{"formula": "amorphous In-Ga-Zn-O (In:Ga:Zn = 1:3:6)", "case": "H atom (neighbours Ga at 1.54 Å (which has 3 O), Zn at 2.20 Å (4 O); nearest O at 2.43 and 2.56 Å) at an O vacancy holding one H (charge -1; as H on metal; the missing O was bonded to 2 Ga and 1 Zn; nearest metals Ga at 1.7 Å, Zn at 1.9 Å, Ga at 2.5 Å, Zn at 3.2 Å and Ga at 3.3 Å)", "xc": "LAK on r²SCAN geometries", "remark": "such values missed their lab check, which had only other elements; a learned potential made the glass; it may ionize in a larger cell; metals trap two of the electrons, and in HSE06 such forms are almost never as stable as charge +1", "C_Q(²H) [MHz]": 0.084, "η_Q": 0.08}
{"formula": "amorphous Ga-Zn oxide (Ga:Zn = 1:5)", "case": "H atom (of a hydroxyl; nearest O at 0.977 and 1.90 Å; its O has Zn at 2.01 Å (which has 4 O), Zn at 2.01 Å (4 O), Zn at 2.04 Å (4 O)) at interstitial H (charge +1; as a hydroxyl; nearest metals Zn at 2.4 Å, Zn at 2.5 Å, Zn at 2.6 Å, Zn at 2.6 Å and Ga at 2.8 Å)", "xc": "HSE06 on r²SCAN geometries", "remark": "such values missed their lab check, which had only other elements; a learned potential made the glass", "C_Q(²H) [MHz]": 0.256, "η_Q": 0.02}
{"formula": "amorphous In-Zn oxide (In:Zn = 1:3)", "case": "H atom (of a hydroxyl; nearest O at 1.033 and 1.47 Å; its O has Zn at 1.99 Å (which has 4 O), Zn at 1.99 Å (4 O), Zn at 1.99 Å (4 O)) at interstitial H (charge +1; as a hydroxyl; nearest metals Zn at 2.4 Å, Zn at 2.4 Å, Zn at 2.5 Å, Zn at 2.5 Å and In at 3.0 Å)", "xc": "HSE06 on r²SCAN geometries", "remark": "such values missed their lab check, which had only other elements; a learned potential made the glass; includes a lasting rearrangement of the glass", "C_Q(²H) [MHz]": 0.126, "η_Q": 0.12}
{"formula": "amorphous In-Ga-Zn oxide (In:Ga:Zn = 3:2:1)", "case": "H atom (of a hydroxyl; nearest O at 0.972 and 2.48 Å; its O has Ga at 2.04 Å (which has 5 O), In at 2.22 Å (6 O), In at 2.41 Å (6 O)) at interstitial H (charge +1; as a hydroxyl; nearest metals Ga at 2.5 Å, In at 2.6 Å, In at 2.8 Å, In at 3.1 Å and In at 3.3 Å)", "xc": "LAK on r²SCAN geometries", "remark": "such values missed their lab check, which had only other elements; a learned potential made the glass", "C_Q(²H) [MHz]": 0.280, "η_Q": 0.05}
{"formula": "amorphous In-Ga-Zn-O (In:Ga:Zn = 1:4:1)", "case": "H atom (neighbours Ga at 1.60 Å (which has 4 O); nearest O at 2.68 and 2.69 Å) at an O vacancy holding one H (charge +1; as H on metal; the missing O was bonded to 2 Ga; nearest metals Ga at 1.8 Å, Ga at 2.4 Å, Zn at 2.7 Å, Ga at 2.9 Å and Zn at 3.0 Å)", "xc": "LAK on r²SCAN geometries", "remark": "such values missed their lab check, which had only other elements; a learned potential made the glass", "C_Q(²H) [MHz]": 0.068, "η_Q": 0.07}
{"formula": "amorphous InZnO_x (In/Zn = 1/5)", "case": "H atom (of a hydroxyl; nearest O at 0.988 and 2.84 Å; its O has Zn at 2.01 Å (which has 4 O), Zn at 2.09 Å (4 O), In at 2.24 Å (5 O); H at 1.50 Å) at two interstitial H from a split H2 (charge 0; as one H on metal and a hydroxyl; the metals nearest to either H are Zn at 1.6 Å, Zn at 2.4 Å, Zn at 2.5 Å, In at 2.6 Å and In at 2.7 Å)", "xc": "LAK on r²SCAN geometries", "remark": "such values missed their lab check, which had only other elements; a learned potential made the glass; includes a lasting rearrangement of the glass", "C_Q(²H) [MHz]": 0.226, "η_Q": 0.01}
{"formula": "amorphous In-Zn oxide (In:Zn = 2:1)", "case": "H atom (neighbours Zn at 1.62 Å (which has 3 O), Zn at 1.67 Å (3 O); nearest O at 2.57 and 2.75 Å) at an O vacancy holding one H (charge -1; as H on metal; the missing O was bonded to 2 In and 2 Zn; nearest metals Zn at 2.1 Å, Zn at 2.2 Å, In at 2.5 Å, In at 2.5 Å and In at 3.2 Å)", "xc": "r2SCAN", "remark": "such values missed their lab check, which had only other elements; a learned potential made the glass; the structure isn't a minimum in HSE06; it may ionize in a larger cell; metals trap two of the electrons, and in HSE06 such forms are almost never as stable as charge +1; includes a lasting rearrangement of the glass", "C_Q(²H) [MHz]": 0.055, "η_Q": 0.77}
{"formula": "amorphous InGaO_x (In/Ga = 1/2)", "case": "H atom (neighbours Ga at 1.65 Å (which has 3 O), Ga at 1.69 Å (3 O); nearest O at 2.50 and 2.61 Å) at an O vacancy holding two H (charge +2; as one H on metal and a hydroxyl; the missing O was bonded to 2 Ga; nearest metals Ga at 1.8 Å, Ga at 2.0 Å, Ga at 2.7 Å, In at 3.3 Å and In at 3.5 Å)", "xc": "LAK on r²SCAN geometries", "remark": "such values missed their lab check, which had only other elements; a learned potential made the glass", "C_Q(²H) [MHz]": 0.095, "η_Q": 0.23}
{"formula": "amorphous In-Ga-Zn-O (In:Ga:Zn = 3:1:2)", "case": "H atom (of a hydroxyl; nearest O at 0.979 and 2.63 Å; its O has Ga at 1.90 Å (which has 4 O), Zn at 2.20 Å (4 O), In at 2.34 Å (6 O); H at 1.88 Å) at two interstitial H from a split H2 (charge 0; as one H on metal and a hydroxyl; the metals nearest to either H are Zn at 1.6 Å, Zn at 1.9 Å, Ga at 2.3 Å, Zn at 2.5 Å and In at 2.7 Å)", "xc": "LAK on r²SCAN geometries", "remark": "such values missed their lab check, which had only other elements; a learned potential made the glass; includes a lasting rearrangement of the glass", "C_Q(²H) [MHz]": 0.259, "η_Q": 0.03}
{"formula": "amorphous InZnO_x (In/Zn = 1/2)", "case": "H atom (neighbours Zn at 1.63 Å (which has 4 O), In at 1.84 Å (4 O); nearest O at 2.54 and 2.59 Å) at an O vacancy with one H 2.6 Å away (charge -1; as H on metal; the missing O was bonded to 2 In and 1 Zn; the metals nearest to the vacant site are Zn at 1.7 Å, In at 1.7 Å, In at 1.9 Å, In at 3.2 Å and Zn at 3.7 Å)", "xc": "LAK on r²SCAN geometries", "remark": "such values missed their lab check, which had only other elements; a learned potential made the glass; metals trap two of the electrons, and in HSE06 such forms are almost never as stable as charge +1", "C_Q(²H) [MHz]": 0.060, "η_Q": 0.51}
{"formula": "amorphous In-Ga-Zn oxide (In:Ga:Zn = 5:1:3)", "case": "H atom (neighbours In at 1.86 Å (which has 5 O), Zn at 1.97 Å (3 O); nearest O at 2.82 and 2.92 Å) at an O vacancy holding two H (charge +2; as one H on metal and a hydroxyl; the missing O was bonded to 2 In and 2 Zn; nearest metals In at 1.9 Å, Zn at 2.1 Å, Zn at 2.2 Å, In at 2.6 Å and Zn at 3.7 Å)", "xc": "r2SCAN", "remark": "such values missed their lab check, which had only other elements; a learned potential made the glass", "C_Q(²H) [MHz]": 0.048, "η_Q": 0.10}
{"formula": "amorphous GaZnO_x (Ga/Zn = 1/1)", "case": "H atom (neighbours Zn at 1.57 Å (which has 3 O), Zn at 1.99 Å (4 O); nearest O at 2.58 and 2.60 Å) at interstitial H (charge -1; as H on metal; nearest metals Zn at 1.6 Å, Zn at 2.0 Å, Zn at 3.2 Å, Ga at 3.2 Å and Zn at 3.5 Å)", "xc": "LAK on r²SCAN geometries", "remark": "such values missed their lab check, which had only other elements; a learned potential made the glass; usually not the lowest form at this charge", "C_Q(²H) [MHz]": 0.059, "η_Q": 0.34}
{"formula": "amorphous In-Ga-Zn-O (In:Ga:Zn = 2:1:2)", "case": "H atom (neighbours In at 1.85 Å (which has 4 O), In at 2.00 Å (5 O); nearest O at 2.48 and 2.65 Å) at an O vacancy holding two H (charge 0; as two H on metals; the missing O was bonded to 1 In, 1 Ga and 1 Zn; nearest metals Ga at 1.7 Å, Zn at 2.1 Å, In at 2.2 Å, Zn at 3.4 Å and Ga at 3.5 Å)", "xc": "HSE06 on r²SCAN geometries", "remark": "such values missed their lab check, which had only other elements; a learned potential made the glass", "C_Q(²H) [MHz]": 0.062, "η_Q": 0.13}
{"formula": "amorphous GaZnO_x (Ga/Zn = 2/1)", "case": "H atom (of a hydroxyl; nearest O at 0.977 and 1.96 Å; its O has Zn at 1.98 Å (which has 3 O), Zn at 2.00 Å (4 O)) at interstitial H (charge -1; as a hydroxyl; nearest metals Zn at 2.2 Å, Zn at 2.5 Å, Ga at 2.5 Å, Ga at 2.7 Å and Ga at 2.7 Å)", "xc": "LAK on r²SCAN geometries", "remark": "such values missed their lab check, which had only other elements; a learned potential made the glass; the structure isn't a minimum in HSE06; metals trap two of the electrons; includes a lasting rearrangement of the glass", "C_Q(²H) [MHz]": 0.255, "η_Q": 0.06}
{"formula": "amorphous InZnO_x (In/Zn = 1/1)", "case": "H atom (of a hydroxyl; nearest O at 1.004 and 1.69 Å; its O has Zn at 1.98 Å (which has 4 O), In at 2.15 Å (5 O), Zn at 2.20 Å (4 O)) at interstitial H (charge +1; as a hydroxyl; nearest metals Zn at 2.5 Å, Zn at 2.5 Å, In at 2.6 Å, Zn at 2.9 Å and Zn at 2.9 Å)", "xc": "HSE06 on r²SCAN geometries", "remark": "such values missed their lab check, which had only other elements; a learned potential made the glass", "C_Q(²H) [MHz]": 0.186, "η_Q": 0.01}
{"formula": "amorphous Ga2O3", "case": "H atom (neighbours Ga at 1.59 Å (which has 3 O); nearest O at 2.56 and 2.58 Å) at an O vacancy holding two H (charge 0; as two H on metals; the missing O was bonded to 3 Ga; nearest metals Ga at 1.9 Å, Ga at 2.2 Å, Ga at 2.6 Å, Ga at 2.7 Å and Ga at 2.9 Å)", "xc": "HSE06 on r²SCAN geometries", "remark": "such values missed their lab check, which had only other elements; a learned potential made the glass", "C_Q(²H) [MHz]": 0.071, "η_Q": 0.04}
{"formula": "amorphous In-Ga oxide (In:Ga = 3:1)", "case": "H atom (of a hydroxyl; nearest O at 0.977 and 1.99 Å; its O has Ga at 1.85 Å (which has 4 O), In at 2.27 Å (6 O), In at 2.40 Å (6 O)) at interstitial H (charge -1; as a hydroxyl; nearest metals Ga at 2.3 Å, In at 2.6 Å, In at 2.8 Å, Ga at 3.0 Å and In at 3.3 Å)", "xc": "LAK on r²SCAN geometries", "remark": "such values missed their lab check, which had only other elements; a learned potential made the glass; the structure isn't a minimum in HSE06; it may ionize in a larger cell; metals trap two of the electrons, and in HSE06 such forms are almost never as stable as charge +1; includes a lasting rearrangement of the glass", "C_Q(²H) [MHz]": 0.260, "η_Q": 0.07}
{"formula": "amorphous In-Ga-Zn-O (In:Ga:Zn = 1:1:2)", "case": "H atom (of a hydroxyl; nearest O at 0.987 and 1.99 Å; its O has Zn at 2.01 Å (which has 4 O), Zn at 2.02 Å (4 O), Zn at 2.03 Å (3 O)) at interstitial H (charge -1; as a hydroxyl; nearest metals Zn at 2.4 Å, Zn at 2.4 Å, Zn at 2.5 Å, Zn at 2.8 Å and In at 2.9 Å)", "xc": "LAK on r²SCAN geometries", "remark": "such values missed their lab check, which had only other elements; a learned potential made the glass; it may ionize in a larger cell; metals trap two of the electrons, and in HSE06 such forms are almost never as stable as charge +1; includes a lasting rearrangement of the glass", "C_Q(²H) [MHz]": 0.232, "η_Q": 0.03}
{"formula": "amorphous In-Ga-Zn oxide (In:Ga:Zn = 2:1:3)", "case": "H atom (of a hydroxyl; nearest O at 0.964 and 2.39 Å; its O has In at 2.16 Å (which has 6 O), In at 2.22 Å (5 O), Zn at 2.28 Å (5 O)) at interstitial H (charge +1; as a hydroxyl; nearest metals In at 2.7 Å, In at 2.8 Å, Zn at 2.8 Å, Zn at 2.8 Å and Ga at 3.1 Å)", "xc": "LAK on r²SCAN geometries", "remark": "such values missed their lab check, which had only other elements; a learned potential made the glass; includes a lasting rearrangement of the glass", "C_Q(²H) [MHz]": 0.309, "η_Q": 0.03}
{"formula": "amorphous Ga-Zn oxide (Ga:Zn = 1:2)", "case": "H atom (of a hydroxyl; nearest O at 1.002 and 1.60 Å; its O has Ga at 1.85 Å (which has 4 O), Zn at 2.00 Å (4 O), Zn at 2.32 Å (5 O)) at interstitial H (charge +1; as a hydroxyl; nearest metals Zn at 2.2 Å, Ga at 2.5 Å, Zn at 2.5 Å, Zn at 2.9 Å and Ga at 3.0 Å)", "xc": "HSE06 on r²SCAN geometries", "remark": "such values missed their lab check, which had only other elements; a learned potential made the glass", "C_Q(²H) [MHz]": 0.188, "η_Q": 0.08}